DFT results

Q: What does r2SCAN+rVV10 give for a freestanding HfO2 membrane with (100) faces and 6 cation layers, derived from the antipolar orthorhombic Pbca polymorph (indexed on a 10.0 × 5.2 × 5.0 Å cell, at +3% biaxial strain, bare) (remark: not checked against measurements; it may have no barrier to the lower form; only metastable; the k-mesh can miss a band edge)?
A: The electron affinity E_vac − E_C (bulk E_C, avg. of both faces) is 3.40 eV.